orthorhombic Br9 Nb2 S4 Tl5 (Immm, #71)
functional: the Bethe-Salpeter equation for an X-ray absorption spectrum (on r2SCAN's bands)
X-ray absorption cross section at the first maximum of the sulfur K edge from the Bethe–Salpeter equation: 0.40 Mb

orthorhombic Ag1 K2 Nb1 S4 (Fddd, #70)
functional: the Bethe-Salpeter equation for an X-ray absorption spectrum (on r2SCAN's bands)
X-ray absorption cross section at the first maximum of the sulfur K edge from the Bethe–Salpeter equation: 0.28 Mb